Computed values

We ran vdW-DF3-opt2 on a neutral Mo-on-Ni antisite (site 3 of 3) in MoNi7 [P-6m2] (24-atom cell) and found that its density of states within about 0.4 eV of the Fermi level is 1.300 states/eV per atom.
We ran LDA on Ag₂S₄SnTi [Pmn2₁, No. 31] (remark: doubtful: it includes the strain energy of another functional's geometry) and found that its formation energy is -0.59 eV/atom.
When As₃Ba₂Ni₂PV₂ [C2, No. 5] is calculated with PBEsol, the magnetic moment is 0.20 μB/atom.
When Cs₃F₆Ir [C2/m, No. 12] is calculated with r2SCAN (remark: doubtful), the electron effective mass is 1.85 m_e.
When cadmium at the zinc position (Cd(Zn)) in Nb₂O₈TiZn [P2, No. 3] (1 of 4 replaced) is calculated with HSE06, the substitution energy is 0.82 eV.
We ran MS1 on the (010) surface of ScAsTe [Pnma] (7.8 Å film) and found that its electron affinity is 4.19 eV.
We ran PBEsol on nickel at the palladium position (Ni(Pd)) (9-fold site) in CaGa₆Pd₄ [P6̄m2, No. 187] (1 of 12 replaced) and found that its density of states within about 0.4 eV of the Fermi level is 0.357 states/eV per atom.
We ran HSE06 on the (100) surface of Ca5LaN4 [C2/m] (7.6 Å film) and found that its theoretical band gap is 0.00 eV.
When a sheet of GeSSe [P21/c] (1 layer) is calculated with r2SCAN+D3(BJ), the ionization potential is 6.20 eV.
We ran PBEsol on C₃TaTiV [P3m1, No. 156] and found that its density of states within about 0.4 eV of the Fermi level is 0.356 states/eV per atom.
We ran r2SCAN on a Bi₂Ca₃Pd₄(001) slab [C2/m, No. 12] (t_film = 8.9 Å) and found that its work function is 2.68 eV.
We ran PBEsol on gold at the iridium position (Au(Ir)) in CaIrLaSr₂ [P4/mmm, No. 123] (1 of 6 replaced) and found that its substitution energy is -0.53 eV.
When Ir substituting for Pt (next to 4 Pt and 8 W) in WPt [Amm2] (1 in 18) is calculated with r2SCAN+rVV10, the substitution energy is 0.07 eV.
We ran PBEsol on a neutral Zn vacancy (site 2 of 3) in Zn6Se5Te [P31m] (36-atom cell, from the pure elements) and found that its formation energy is 2.97 eV.
We ran r2SCAN+rVV10 on 1T-PdSe2 [P-3m1] and found that its density of states within about 0.2 eV of the Fermi level is 0.375 states/eV per atom and its mean Fermi velocity is 5.429 10⁵ m/s.
We ran HSE06+D3(BJ) on iron at the nickel position (Fe(Ni)) in Ni₂PTe₂ [P6₃/mmc, No. 194] (1 of 12 replaced) and found that its substitution energy is 1.25 eV.
We ran DD-PBE0 on barium at the cesium position (Ba(Cs)) in AlCsTe₃ [P2₁/c, No. 14] (1 of 8 replaced) and found that its theoretical widest gap near the Fermi level is 1.567 eV, its theoretical gap between filled and empty levels is 1.567 eV, its net spin moment of the cell is 1 μB and its largest spin moment on one atom is 0.332 μB.
When a neutral magnesium vacancy defect (Vac(Mg)) (11-fold site) in Au₂Mg₄Sn [R3̄m, No. 166] (relative to the pure elements, supercell of 28 atoms) is calculated with AM05 (remark: doubtful: it includes the strain energy of another functional's geometry), the formation energy is 0.74 eV.
When Al₂SeSi [I4̄2d, No. 122] is calculated with HSE06 (remark: doubtful: it includes the strain energy of another functional's geometry), the formation energy is -0.37 eV/atom.
When Mo₂Se₃Te [Pm, No. 6] is calculated with rVV10, the density of states within about 0.4 eV of the Fermi level is 0.340 states/eV per atom.
We ran OFR2 on bismuth at the selenium position (Bi(Se)) (site 3 of 7) in Mo₃Se₇TeTi [P1, No. 1] (1 of 14 replaced) (remark: doubtful: it includes the strain energy of another functional's geometry) and found that its substitution energy is 2.06 eV.
We ran PBEsol on Ca₃Ir₄Sn₄ [I4̄3m, No. 217] and found that its theoretical band gap is 0.00 eV.
When a neutral tellurium vacancy defect (Vac(Te)) in K₃NbSeTe₃ [R3m, No. 160] (supercell of 32 atoms) is calculated with LDA, the net spin moment of the cell is 1.944 μB and the largest spin moment on one atom is 1.515 μB.
When a neutral silver antisite on the cesium site (Ag(Cs)) in AgCl₆Cs₂Lu [Fm3̄m, No. 225] (relative to the pure elements, supercell of 40 atoms) is calculated with MS0 (remark: doubtful: it includes the strain energy of another functional's geometry), the formation energy is 4.43 eV.
When a neutral zinc vacancy defect (Vac(Zn)) (next to 4 Ni, 9 Zn and 1 Zr) in Ni₅Zn₇Zr [C2, No. 5] (supercell of 26 atoms) is calculated with r2SCAN, the density of states within about 0.4 eV of the Fermi level is 0.547 states/eV per atom.
When Co₂Sc₂Si [C2/m, No. 12] is calculated with PBEsol, the density of states within about 0.4 eV of the Fermi level is 0.931 states/eV per atom.
When Co₄GeNi₄Si₃ [Pm, No. 6] is calculated with r2SCAN, the volume is 10.7 Å³/atom.
When a neutral Ge vacancy in a sheet of AlGeTe3 (40-atom cell) is calculated with HSE06 (remark: doubtful), the ionization potential is 5.80 eV.
We ran r2SCAN on Pd4S [P-421c] and found that its formation energy is -0.23 eV/atom. Experimentally, it has a formation enthalpy of -69.036 kJ/mol (298 K).
When a neutral Pt-on-Pd antisite in Ti2Pt3Pd3 [P63/mmc] (48-atom cell, from the pure elements) is calculated with vdW-DF2 (remark: doubtful: it includes the strain energy of another functional's geometry), the formation energy is -0.13 eV.
We ran HSE06 on hafnium at the zirconium position (Hf(Zr)) (9-fold site) in Ni₂Si₃Zr₂ [P2₁/m, No. 11] (1 of 8 replaced) and found that its density of states within about 0.4 eV of the Fermi level is 0.298 states/eV per atom.
When Ga substituting for Pd in BaPdCl4 [Pbcn] (1 in 4) is calculated with HSE06, the substitution energy is -0.20 eV.